DFT results

platinum / DFT (PBE) / electronic density of states near the Fermi level (within about 0.2 eV): 1.880 states/eV per atom / ⟨vF⟩: 4.053 10⁵ m/s / modulus of rigidity (Hill average): 55.77 GPa / aggregate Young's modulus Y (VRH): 155.7 GPa / C11: 308.6 GPa / C12: 220.9 GPa [measured: shear modulus 61 GPa (polycrystal, 291 K, pure, cast), Young's modulus 168 GPa (fcc), C11 347 GPa (fcc), C12 251 GPa (cubic, single crystal, 298 K)]
GePbS₂Se₂, 2D form, in the SnGeS₂Se₂ lattice / DFT (PBE) / electronic density of states near the Fermi level (within about 0.2 eV): 0.319 states/eV per atom
ZrSi2 [Cmcm], +0.5% biaxial strain in the (001) plane / DFT (PBEsol) / electronic density of states near the Fermi level (within about 0.2 eV): 0.230 states/eV per atom / strain energy Es: 0.680 meV/atom / average in-plane stress (tensile positive): 1.262 GPa
BiO₃Ru [R3c, no. 161], +3% biaxial strain parallel to (0001), zero out-of-plane strain / DFT (PBEsol) / electronic density of states near the Fermi level (within about 0.2 eV): 0.699 states/eV per atom / strain energy Es: 30.61 meV/atom / average in-plane stress (tensile positive): 13.20 GPa
A15 trichromium silicide, (110) biaxial strain, ε = -1% / r2SCAN meta-GGA / electronic density of states near the Fermi level (within about 0.2 eV): 0.639 states/eV per atom / strain energy Es: 3.872 meV/atom / average in-plane stress (tensile positive): -5.687 GPa
AuSn₄ [Ccce, no. 68], uniaxially strained by +1.2% along [001] / DFT (PBEsol) / electronic density of states near the Fermi level (within about 0.2 eV): 0.424 states/eV per atom
C₄HfNb₂Ta [Cmmm, no. 65] / DFT (PBEsol) / electronic density of states near the Fermi level (within about 0.2 eV): 0.331 states/eV per atom
CN₂Ta₂W [P3m1, no. 156] / WC / electronic density of states near the Fermi level (within about 0.2 eV): 0.113 states/eV per atom
GePbTe₂Tl₂, 2D form, uniaxial strain of +2.4% parallel to the shortest primitive vector, no Poisson relaxation / DFT (PBE) (remark: doubtful) / electronic density of states near the Fermi level (within about 0.2 eV): 0.065 states/eV per atom
MoReS2Se2 [P-6m2] / PBE+D3(BJ) / electronic density of states near the Fermi level (within about 0.2 eV): 0.384 states/eV per atom
NbO₄V [Cmmm, no. 65], +2% biaxial strain parallel to (100), zero out-of-plane strain / AM05 / electronic density of states near the Fermi level (within about 0.2 eV): 0.651 states/eV per atom / spin polarization near the Fermi level: 90.03 % / highest spin moment of any atom: 1.685 μB
MoReSe₄ [Cm, no. 8], -3.6% axial strain along [100] at fixed cross-section / rev-vdW-DF2 / electronic density of states near the Fermi level (within about 0.2 eV): 0.432 states/eV per atom / strain energy Es: 5.043 meV/atom / σ (uniaxial, tension positive): -2.257 GPa
Nb5C2N3 [R-3m], at 8 GPa / DFT-LDA / electronic density of states near the Fermi level (within about 0.2 eV): 0.426 states/eV per atom
CoMnO₆Ti₂ [R3, no. 146] / DFT (PBE) / electronic density of states near the Fermi level (within about 0.2 eV): 0.377 states/eV per atom / spin polarization near the Fermi level: 97.03 % / highest spin moment of any atom: 3.642 μB
copper(II) chloride [P4/mmm, no. 123] / DFT-LDA (remark: doubtful) / electronic density of states near the Fermi level (within about 0.2 eV): 0.567 states/eV per atom
AlCoCu₂ [P4mm, no. 99], in the CoNiCu₂ lattice / SCAN / electronic density of states near the Fermi level (within about 0.2 eV): 0.321 states/eV per atom / spin polarization near the Fermi level: -15.81 % / highest spin moment of any atom: 1.196 μB
TiSnTaS6 [P3m1] / r2SCAN+D3(BJ) / electronic density of states near the Fermi level (within about 0.2 eV): 0.274 states/eV per atom
B2 RuZr, P = 4 GPa / r2SCAN meta-GGA / electronic density of states near the Fermi level (within about 0.2 eV): 0.253 states/eV per atom
Hf₂Nb₃ [Fmmm, no. 69], (100) biaxial strain, ε = +0.75% / DFT (PBEsol) / electronic density of states near the Fermi level (within about 0.2 eV): 1.474 states/eV per atom / strain energy Es: 0.784 meV/atom / average in-plane stress (tensile positive): 0.995 GPa
Zr3Mo3GaSn [R3], +2.25% uniaxial strain along [1-100] / r2SCAN meta-GGA / electronic density of states near the Fermi level (within about 0.2 eV): 0.964 states/eV per atom
B2 CoFe / r2SCAN meta-GGA / electronic density of states near the Fermi level (within about 0.2 eV): 0.325 states/eV per atom / ⟨vF⟩: 6.934 10⁵ m/s / spin polarization near the Fermi level: -20.28 % / highest spin moment of any atom: 3.095 μB [measured: ordered moment 2.8 μB (for Fe, ordered alloy, approximate, neutron diffraction and magnetization)]
InNi₂Sb [Pmn2₁, no. 31], uniaxially strained by -1.5% along [001] / RPBE / electronic density of states near the Fermi level (within about 0.2 eV): 0.490 states/eV per atom / strain energy Es: 0.677 meV/atom / σ (uniaxial, tension positive): -0.681 GPa
ordered NiGe₀.₂₅Si₀.₇₅ [R3, no. 146], -1.5% biaxial strain parallel to (112̄0), zero out-of-plane strain / DFT (PBE) / electronic density of states near the Fermi level (within about 0.2 eV): 0.323 states/eV per atom
Ca₂MnO₆Ti [P4/mmm, no. 123] / PW91 (remark: not the ground state; doubtful) / electronic density of states near the Fermi level (within about 0.2 eV): 0.068 states/eV per atom / spin polarization near the Fermi level: 85.57 %